Simulation summary

Within DFT-r2SCAN, AgNi2La4 (space group Cmcm, orthorhombic) is found to have an interband ε2 (0.5 eV) of 102, an interband ε2 (0.75 eV) of 73, an interband ε2 (1 eV) of 49, an interband ε2 (1.25 eV) of 28, an interband ε2 (1.5 eV) of 20 and an interband ε2 (2 eV) of 13.